Computed values

[r²SCAN+rVV10] Q³ α-cristobalite SiO2(101) surface (4.9 SiOH nm⁻²), band of the O-H stretch of weakly hydrogen-bonded OH bonded to Si (mixed with the O-H stretch of weakly hydrogen-bonded OH bonded to La and Si; one mode per cell) at the reacting site after the step La-O-H* + Hf(NMe2)4 → La-O-Hf(NMe2)3* + HNMe2 (earlier: LaCp3 binds at O-H and loses Cp as CpH, then H2O replaces the grafted group's Cp with OH, releasing CpH (twice)), A_cell = 1.6 nm² (remark: such values missed their lab check in r2SCAN+rVV10; other bonds also changed, which the equation doesn't show; the product may have lower forms; rough for a hydrogen-bonded group): ν_anh (Morse estimate) = 3492 cm-1